Cd2Ni3O8 (C2/m, No. 12) was studied in r2SCAN+U, where its 4-phonon to total scattering rate ratio τ_4ph⁻¹/τ_tot⁻¹ for heat-carrying modes (phonon BTE, r2SCAN+U, 300 K) equals 3.8 %. Ba2CuScO4 (P4/mmm, No. 123) was studied in r2SCAN+U, where its 4-phonon to total scattering rate ratio τ_4ph⁻¹/τ_tot⁻¹ for heat-carrying modes (phonon BTE, r2SCAN+U, 300 K) equals 13.0 %. CCTO (CaCu3Ti4O12) was studied in r2SCAN+U, where its 4-phonon to total scattering rate ratio τ_4ph⁻¹/τ_tot⁻¹ for heat-carrying modes (phonon BTE, r2SCAN+U, 300 K) equals 6.8 %. Within r2SCAN+U, In3VO6 (Ia-3) (temperature: 300) is found to have a 4-phonon to total scattering rate ratio τ_4ph⁻¹/τ_tot⁻¹ for heat-carrying modes (phonon BTE, r2SCAN+U, 300 K) of 2.1 % and a phonon mean free path at 50% cumulative lattice thermal conductivity at room temperature (BTE, r2SCAN+U) of 4.7 nm. Within r2SCAN+U, Cr2O(PO4) (Pnma, No. 62) (temperature: 300, grain: 50) is found to have a 4-phonon to total scattering rate ratio τ_4ph⁻¹/τ_tot⁻¹ for heat-carrying modes (phonon BTE, r2SCAN+U, 300 K) of 9.0 %, a phonon mean free path at 50% cumulative lattice thermal conductivity at room temperature (BTE, r2SCAN+U) of 45.2 nm and a ratio of polycrystalline (50 nm grains) to single-crystal lattice thermal conductivity at room temperature in r2SCAN+U of 54.2 %. Within r2SCAN+U, CaCu2V2O8 (P-1) (temperature: 300) is found to have a 4-phonon to total scattering rate ratio τ_4ph⁻¹/τ_tot⁻¹ for heat-carrying modes (phonon BTE, r2SCAN+U, 300 K) of 13.0 % and a phonon mean free path at 50% cumulative lattice thermal conductivity at room temperature (BTE, r2SCAN+U) of 24.1 nm. magnesite (MgCO3) (R-3c, No. 167) was studied in r2SCAN+U, where its 4-phonon to total scattering rate ratio τ_4ph⁻¹/τ_tot⁻¹ for heat-carrying modes (phonon BTE, r2SCAN+U, 300 K) equals 12.2 %. ZnFeF4 (P2/c, No. 13) (temperature: 300, grain: 20) was studied in r2SCAN+U, where its 4-phonon to total scattering rate ratio τ_4ph⁻¹/τ_tot⁻¹ for heat-carrying modes (phonon BTE, r2SCAN+U, 300 K) equals 10.3 % and its phonon mean free path at 50% cumulative lattice thermal conductivity at room temperature (BTE, r2SCAN+U) equals 3.9 nm. Cu2VO3(AsO4) (Cc, No. 9) (temperature: 300) was studied in r2SCAN+U, where its 4-phonon to total scattering rate ratio τ_4ph⁻¹/τ_tot⁻¹ for heat-carrying modes (phonon BTE, r2SCAN+U, 300 K) equals 37.7 % and its phonon mean free path at 50% cumulative lattice thermal conductivity at room temperature (BTE, r2SCAN+U) equals 1.4 nm. Within r2SCAN+U, NiTeO4 (P21/c, No. 14) (temperature: 300, grain: 20) is found to have a 4-phonon to total scattering rate ratio τ_4ph⁻¹/τ_tot⁻¹ for heat-carrying modes (phonon BTE, r2SCAN+U, 300 K) of 4.0 % and a phonon mean free path at 50% cumulative lattice thermal conductivity at room temperature (BTE, r2SCAN+U) of 56.9 nm. Cu8Fe2O5(PO4)4 (C2) (temperature: 300) was studied in r2SCAN+U, where its 4-phonon to total scattering rate ratio τ_4ph⁻¹/τ_tot⁻¹ for heat-carrying modes (phonon BTE, r2SCAN+U, 300 K) equals 18.3 % and its phonon mean free path at 50% cumulative lattice thermal conductivity at room temperature (BTE, r2SCAN+U) equals 31.5 nm. Within r2SCAN+U, Cu2CdO4 (I41/a) is found to have a 4-phonon to total scattering rate ratio τ_4ph⁻¹/τ_tot⁻¹ for heat-carrying modes (phonon BTE, r2SCAN+U, 300 K) of 5.6 %. Within r2SCAN+U, A-site-ordered perovskite SrCu3Sn4O12 is found to have a 4-phonon to total scattering rate ratio τ_4ph⁻¹/τ_tot⁻¹ for heat-carrying modes (phonon BTE, r2SCAN+U, 300 K) of 5.0 %. Within r2SCAN+U, AuVO4 (P-1, No. 2) is found to have a 4-phonon to total scattering rate ratio τ_4ph⁻¹/τ_tot⁻¹ for heat-carrying modes (phonon BTE, r2SCAN+U, 300 K) of 5.6 %. Within r2SCAN+U, normal spinel MnGa2O4 (temperature: 300) is found to have a 4-phonon to total scattering rate ratio τ_4ph⁻¹/τ_tot⁻¹ for heat-carrying modes (phonon BTE, r2SCAN+U, 300 K) of 4.0 % and a phonon mean free path at 50% cumulative lattice thermal conductivity at room temperature (BTE, r2SCAN+U) of 109.4 nm. KNiIO6 (P312, No. 149) was studied in r2SCAN+U, where its 4-phonon to total scattering rate ratio τ_4ph⁻¹/τ_tot⁻¹ for heat-carrying modes (phonon BTE, r2SCAN+U, 300 K) equals 10.5 % and its ratio of polycrystalline (50 nm grains) to single-crystal lattice thermal conductivity at room temperature in r2SCAN+U equals 60.7 %. CuTi2O5 (C2/c, No. 15) (temperature: 300, grain: 1) was studied in r2SCAN+U, where its 4-phonon to total scattering rate ratio τ_4ph⁻¹/τ_tot⁻¹ for heat-carrying modes (phonon BTE, r2SCAN+U, 300 K) equals 7.8 % and its phonon mean free path at 50% cumulative lattice thermal conductivity at room temperature (BTE, r2SCAN+U) equals 17.3 nm. Within r2SCAN+U, ilmenite-type CuVO3 (R-3) is found to have a 4-phonon to total scattering rate ratio τ_4ph⁻¹/τ_tot⁻¹ for heat-carrying modes (phonon BTE, r2SCAN+U, 300 K) of 20.0 %. Within r2SCAN+U, CuMg30MnO32 (P4/mmm, No. 123) (temperature: 300) is found to have a 4-phonon to total scattering rate ratio τ_4ph⁻¹/τ_tot⁻¹ for heat-carrying modes (phonon BTE, r2SCAN+U, 300 K) of 7.1 % and a phonon mean free path at 50% cumulative lattice thermal conductivity at room temperature (BTE, r2SCAN+U) of 363.1 nm. Within r2SCAN+U, BiCu7O12 (Im-3, No. 204) is found to have a 4-phonon to total scattering rate ratio τ_4ph⁻¹/τ_tot⁻¹ for heat-carrying modes (phonon BTE, r2SCAN+U, 300 K) of 15.0 %. Within r2SCAN+U, beta′-MoO3 (P21/c) is found to have a 4-phonon to total scattering rate ratio τ_4ph⁻¹/τ_tot⁻¹ for heat-carrying modes (phonon BTE, r2SCAN+U, 300 K) of 9.8 %. Within r2SCAN+U, LiLa2NbO6 (P21/c, No. 14) is found to have a 4-phonon to total scattering rate ratio τ_4ph⁻¹/τ_tot⁻¹ for heat-carrying modes (phonon BTE, r2SCAN+U, 300 K) of 8.0 % and an enhancement of lattice thermal conductivity by isotopic purification at room temperature (r2SCAN+U) of 0.11 %. Mg2VBr6 (C2/m, No. 12) was studied in r2SCAN+U+rVV10, where its 4-phonon to total scattering rate ratio τ_4ph⁻¹/τ_tot⁻¹ for heat-carrying modes (phonon BTE, r2SCAN+U, 300 K) equals 8.0 % and its phonon mean free path at 50% cumulative lattice thermal conductivity at room temperature (BTE, r2SCAN+U) equals 20.6 nm. Within r2SCAN+U, Cu3MgFe2O8 (C2/m, No. 12) (temperature: 300, grain: 20) is found to have a 4-phonon to total scattering rate ratio τ_4ph⁻¹/τ_tot⁻¹ for heat-carrying modes (phonon BTE, r2SCAN+U, 300 K) of 3.2 % and a phonon mean free path at 50% cumulative lattice thermal conductivity at room temperature (BTE, r2SCAN+U) of 87.1 nm. LaMoO3 (Pnma, No. 62) was studied in r2SCAN+U+rVV10, where its 4-phonon to total scattering rate ratio τ_4ph⁻¹/τ_tot⁻¹ for heat-carrying modes (phonon BTE, r2SCAN+U, 300 K) equals 7.0 % and its phonon mean free path at 50% cumulative lattice thermal conductivity at room temperature (BTE, r2SCAN+U) equals 44.5 nm. Within r2SCAN+U, alpha-Mg2V2O7 (P21/c) is found to have a 4-phonon to total scattering rate ratio τ_4ph⁻¹/τ_tot⁻¹ for heat-carrying modes (phonon BTE, r2SCAN+U, 300 K) of 3.8 %. NiSO4 (Cmcm, No. 63) (temperature: 300) was studied in r2SCAN+U, where its 4-phonon to total scattering rate ratio τ_4ph⁻¹/τ_tot⁻¹ for heat-carrying modes (phonon BTE, r2SCAN+U, 300 K) equals 7.6 % and its phonon mean free path at 50% cumulative lattice thermal conductivity at room temperature (BTE, r2SCAN+U) equals 26.5 nm.